First-principles data

At the DFT (PBEsol) level, CrB (Cmcm) shows a density of states within about 0.2 eV of the Fermi energy of 0.664 states/eV per atom and a Fermi-surface average of vF of 3.432 10⁵ m/s.

According to PBEsol+SOC, Sr2PdAg (P4/mmm, no. 123) has a density of states within about 0.2 eV of the Fermi energy of 0.493 states/eV per atom and a Fermi-surface average of vF of 5.658 10⁵ m/s.

According to DFT (r2SCAN), HfZrTa2Ge2 (I4mm, no. 107) (ε = +1% along [110], all other strain components zero) has a density of states within about 0.2 eV of the Fermi energy of 0.404 states/eV per atom, a strain-induced change in total energy of 2.042 meV atom⁻¹ and an applied uniaxial stress (σ > 0 for tension) of 3.404 GPa.

At the HSE12s level, Co2CuAl3 (Cmmm) shows a density of states within about 0.2 eV of the Fermi energy of 0.335 states/eV per atom.